At the rev-vdW-DF2 level, a 5-atom Sb cluster on bare Si(100), with buckled dimers (p(2×2)) (lowest form found, unreacted with the surface) (remark: the same calculation in r2SCAN+rVV10 missed its lab check) shows a per-atom atomisation energy of the adsorbed cluster into gas-phase atoms, leaving the clean slab of 3.42 eV and a fragmentation energy into adsorbed clusters of 3 and 2 atoms of -0.40 eV.